Computed values

InCs2Sb (space group P2_1/m), +1% uniaxial strain along [010]
functional: revTPSS
hole effective mass (harmonic mean over directions): 1.270 m₀